DFT results

Crystal; Space group; Case; Functional; Elastic constant C33 [GPa]; Elastic constant C44 [GPa]; Poisson's ratio (Hill average); Longitudinal speed of sound in a polycrystal [km/s]; Transverse speed of sound in a polycrystal [km/s]; Elastic Debye temperature [K]
Ta6AgAu; P4/mmm, tetragonal; SL with (m, n) = (1, 1); BEEF-vdW; 200.8; 75.88; 0.344; 4.014; 1.960; 248.9